Calculated properties

ωB97X-D3(BJ) run on gas-phase ligand-exchange reaction HfF4 + AlI3 → HfF3I + AlFI2 finished: new Hf–I bond length in the first product = 2.67 Å, Mayer bond order (MBO) of the newly formed Hf–I bond in the first product = 1.11, Hirshfeld atomic charge of hafnium in product 1 = 0.89 e, length of the newly formed Al–F bond in the second product = 1.64 Å, BO_Mayer(Al–F) of the new bond in product 2 = 1.14, Al Hirshfeld charge (product 2) = 0.50 e
ωB97X-D3(BJ) run on transition state (TS) for gas-phase formation of Hf(OSi(NH2)3)I3 and HI from HfI4 and Si(OH)(NH2)3, singlet path; second reactant: a molecular model of a silanol on nitride; surface modeled: silicon nitride (remark: another of the model's groups binds in the highest saddle, which may lie too low) finished: length of the breaking Hf–I bond = 3.11 Å, Mayer bond index of the breaking Hf···I bond = 0.45, length of the breaking H–O bond = 1.56 Å, Mayer bond index of the breaking H···O bond = 0.14, bond-forming Hf···O distance = 2.07 Å, Mayer bond order of the forming Hf-O bond = 0.77
ωB97X-D3(BJ) run on gas-phase reaction HfI4 + SiH3OSiOSiH3 → Hf(SiI(OSiH3)2)I3, second reactant: a molecular model of a twofold Si, which is a silylene; surface modeled: silica finished: d(Hf-I) for the reacting bond of reactant 1 = 2.64 Å, Mayer bond index for the Hf-I bond that reacts in the first reactant = 1.26, first reactant's Hirshfeld charge on hafnium = 0.39 e
ωB97X-D3(BJ) run on gas-phase reaction HfI4 + cyclo[OSiH2OSiH2OSiH2OSiH2] → Hf(OSiH2OSiH2OSiH2OSiH2I)I3, second reactant: a molecular model of a siloxane ring of four Si; surface modeled: silica finished: d(Hf-I) for the reacting bond of reactant 1 = 2.64 Å, Mayer bond index for the Hf-I bond that reacts in the first reactant = 1.26, first reactant's Hirshfeld charge on hafnium = 0.39 e, r(Si-O) for the reacting bond of reactant 2 = 1.63 Å, Si–O Mayer bond order in the second reactant (reacting bond) = 1.12, reaction-site Si charge in the second reactant from Hirshfeld population analysis = 0.5 e
ωB97X-D3(BJ) run on transition state of the gas-phase ligand exchange HfI4 + SiH3N(CH3)2 → Hf(N(CH3)2)I3 + SiH3I, singlet path finished: length of the breaking Hf–I bond = 2.93 Å, Mayer bond index of the breaking Hf···I bond = 0.54, length of the breaking Si–N bond = 2.24 Å, Mayer bond index of the breaking Si···N bond = 0.40, bond-forming Hf···N distance = 2.12 Å, Mayer bond order of the forming Hf-N bond = 0.78
ωB97X-D3(BJ) run on gas-phase reaction HfI4 + cyclo[CH2SiH2CH2SiH2] → Hf(CH2SiH2CH2SiH2I)I3, second reactant: a molecular model of a carbosilane ring of two Si; surface modeled: a low-k organosilicate finished: d(Hf-I) for the reacting bond of reactant 1 = 2.64 Å, Mayer bond index for the Hf-I bond that reacts in the first reactant = 1.26, first reactant's Hirshfeld charge on hafnium = 0.39 e, r(Si-C) for the reacting bond of reactant 2 = 1.89 Å, Si–C Mayer bond order in the second reactant (reacting bond) = 1.03, reaction-site Si charge in the second reactant from Hirshfeld population analysis = 0.34 e
ωB97X-D3(BJ) run on transition-state structure for vapor-phase formation of Hf(NH2)I3 and SiI(NH2)3 from HfI4 and Si(NH2)4, singlet path; second reactant: a molecular model of an amino group; surface modeled: silicon nitride (remark: another of the model's groups binds in the highest saddle, which may lie too low) finished: length of the breaking Hf–I bond = 4.27 Å, Mayer bond index of the breaking Hf···I bond = 0.09, length of the breaking Si–N bond = 1.78 Å, Mayer bond index of the breaking Si···N bond = 0.95, bond-forming Hf···N distance = 2.27 Å, Mayer bond order of the forming Hf-N bond = 0.60
ωB97X-D3(BJ) run on the transition state of the gas-phase reaction HfI4 + SiH(OSiH3)3 → HfHI3 + SiI(OSiH3)3, singlet path; second reactant: a molecular model of a hydride; surface modeled: silica (remark: another of the model's groups binds in the highest saddle, which may lie too low) finished: length of the breaking Hf–I bond = 2.92 Å, Mayer bond index of the breaking Hf···I bond = 0.59, length of the breaking Si–H bond = 1.59 Å, Mayer bond index of the breaking Si···H bond = 0.54, bond-forming Hf···H distance = 2.00 Å, Mayer bond order of the forming Hf-H bond = 0.38
ωB97X-D3(BJ) run on the gas-phase ligand exchange HfI4 + AlH(CH3)2 → HfHI3 + Al(CH3)2I finished: d(Hf-I) for the reacting bond of reactant 1 = 2.64 Å, Mayer bond index for the Hf-I bond that reacts in the first reactant = 1.26, first reactant's Hirshfeld charge on hafnium = 0.39 e, r(Al-H) for the reacting bond of reactant 2 = 1.59 Å, Al–H Mayer bond order in the second reactant (reacting bond) = 0.94, Hirshfeld charge of the aluminum atom in the second reactant = 0.55 e
ωB97X-D3(BJ) run on gas-phase ligand-exchange reaction HfI4 + AlCl3 → HfClI3 + AlCl2I finished: d(Hf-I) for the reacting bond of reactant 1 = 2.64 Å, Mayer bond index for the Hf-I bond that reacts in the first reactant = 1.26, first reactant's Hirshfeld charge on hafnium = 0.39 e, r(Al-Cl) for the reacting bond of reactant 2 = 2.07 Å, Al–Cl Mayer bond order in the second reactant (reacting bond) = 1.27, Hirshfeld charge of the aluminum atom in the second reactant = 0.54 e
ωB97X-D3(BJ) run on gaseous HfI(NMe2)2, name: bis(dimethylamido)iodohafnium finished: Hf–I distance = 2.725 Å, distance from central Hf to ligand N = 2.013 Å, θ_min(I–Hf–N) = 121 degrees, max. bond angle I-Hf-N = 122 degrees, N–Hf–N angle = 117 degrees
ωB97X-D3(BJ) run on gas-phase reaction HfI4 + Si(OH)3(Si(OH)3) → Hf(Si(OH)3)I3 + SiI(OH)3, second reactant: a molecular model of an oxygen vacancy, which is an Si-Si bond; surface modeled: silica finished: d(Hf-I) for the reacting bond of reactant 1 = 2.64 Å, Mayer bond index for the Hf-I bond that reacts in the first reactant = 1.26, first reactant's Hirshfeld charge on hafnium = 0.39 e, d(Si–Si) of the reacting bond in the second reactant = 2.32 Å, Si-Si Mayer bond order (reacting bond, second reactant) = 0.88, reaction-site Si charge in the second reactant from Hirshfeld population analysis = 0.42 e
ωB97X-D3(BJ) run on the gas-phase insertion HfI4 + SiCl2 → Hf(SiCl2I)I3 (remark: the bond is only partly broken in the product) finished: Hf···I separation in the product after cleavage of this bond = 2.83 Å, MBO of the broken Hf–I bond in the product = 0.69, r(Hf–Si) for the bond formed in the product = 2.67 Å, Mayer bond order of the product's new hafnium–silicon bond = 0.67, r(Si–I) for the bond formed in the product = 2.62 Å, Mayer bond order of the product's new silicon–iodine bond = 0.74
ωB97X-D3(BJ) run on pre-reaction complex in the gas-phase reaction of HfI4 with Si(NH2)4 to give Hf(NHSi(NH2)3)I3 and HI, singlet; second reactant: a molecular model of an amino group; surface modeled: silicon nitride finished: Hf-I internuclear distance for the bond broken in going from reactants to products = 2.78 Å, Mayer bond order for the hafnium–iodine bond that undergoes cleavage in the reaction = 0.99, H-N internuclear distance for the bond broken in going from reactants to products = 1.01 Å, Mayer bond order for the hydrogen–nitrogen bond that undergoes cleavage in the reaction = 0.91, hafnium–nitrogen distance for the bond that the reaction forms = 2.36 Å, Hf-N MBO (bond formed on reaction) = 0.46
ωB97X-D3(BJ) run on product-side complex on the gas-phase ligand-exchange pathway from HfI4 + Al(CH3)3 to Hf(CH3)I3 + Al(CH3)2I, singlet finished: Hf-I internuclear distance for the bond broken in going from reactants to products = 2.87 Å, Mayer bond order for the hafnium–iodine bond that undergoes cleavage in the reaction = 0.67, Al-C internuclear distance for the bond broken in going from reactants to products = 4.42 Å, Mayer bond order for the aluminum–carbon bond that undergoes cleavage in the reaction = 0.00, hafnium–carbon distance for the bond that the reaction forms = 2.16 Å, Hf-C MBO (bond formed on reaction) = 1.22
ωB97X-D3(BJ) run on gaseous HfI⁻, triplet, anion of: hafnium monoiodide finished: Hf–I distance = 2.803 Å